First-principles data

MoZn₄In₇Sn₄Sb₁₆ (space group P4̄) by r²SCAN+rVV10 -> maximum local magnetic moment 2.00 Bohr magnetons, μ_0M_s 0.03 T, abs((N_↑ − N_↓)/(N_↑ + N_↓)) at E_F 96 %, energy advantage of parallel spin alignment over the best alternative arrangement 18 meV per magnetic atom
In₂AlN₃ (space group Imm2) by r²SCAN+rVV10 -> magnetization M 0.0 Bohr magnetons per atom
Ca₆FeCrN₆ (space group Amm2) by r2SCAN -> cell volume per atom 15 Å^3/atom
LiCdAl₃As₄ (space group P4̄3m) by r²SCAN+rVV10 -> shear elastic modulus 37 GPa, elastic modulus (E) 94 GPa
Ni₃GaAlSi₄ (space group Imm2) by r2SCAN -> bulk modulus B_0 160 GPa
K2LuHfO3N (space group Pnma) by r²SCAN+rVV10 -> cell volume per atom 15 Å^3/atom
La₃PaO₇ (space group Cmcm) by HSE06 -> calculated smallest direct gap 4.59 eV, volumetric mass density 7.05 g/cc, energy above the lowest-energy combination of other phases 55 meV per atom
AsSe₂ (space group C2/m) by G0W0 with spin-orbit coupling -> calculated bandgap 1.1 eV
RaRhAl₄ (space group Pmma) by r2SCAN -> bulk modulus B_0 57 GPa
Ba2La4O3N3 (space group P-3m1) by r²SCAN+rVV10 -> magnetization M 0.0 Bohr magnetons per atom
Cd2PdO4 (space group P4122) by r2SCAN -> shear elastic modulus 32 GPa, elastic modulus (E) 90 GPa
Cu3Mg5CoO9 (space group P-1), (100) surface by r2SCAN -> surface formation energy 1.1 J m⁻²
BaGaAsO (space group Cmcm) by r²SCAN+rVV10 -> calculated bandgap 0.4 eV
LiBC (space group I4/mcm) by HSE06 -> calculated smallest direct gap 1.83 eV
Hf2CuPb (space group P4/nmm) by r²SCAN+rVV10 -> cell volume per atom 21 Å^3/atom
V₂SiO₄ (space group Pmma), v_Si⁰, Si-rich by r2SCAN -> formation energy 2.4 eV
DyAgS₂ (space group R3̄m) by HSE06 -> volumetric mass density 5.13 g/cc, energy above the lowest-energy combination of other phases 16 meV per atom
Cu₃Mg₂AsO₆ (space group C2/m) by HSE06 -> calculated smallest direct gap 2.49 eV, calculated electronic band gap E_g with SOC included 2.44 eV
V₁₂Ni₈GeSi₃ (space group R3̄m) by r2SCAN -> shear elastic modulus 109 GPa, elastic modulus (E) 277 GPa
ScTiN₂ (space group Fd3̄m) by r2SCAN -> ΔH_f -2.1 eV atom⁻¹
CsHf₂₄Sb₂₀Te₈ (space group P6̄m2) by r2SCAN -> magnetization M 0.0 Bohr magnetons per atom
CdZn₄Be₃Se₈ (space group P1) by r2SCAN -> ΔH_f -0.8 eV atom⁻¹
Sm3Al3V2O12 (space group Ia-3d) by r2SCAN -> volumetric mass density 5.84 g/cc, energy above the lowest-energy combination of other phases 10 meV per atom
Ta₂NiOs₂Rh (space group Pmma) by PBEsol -> calculated bandgap 0.0 eV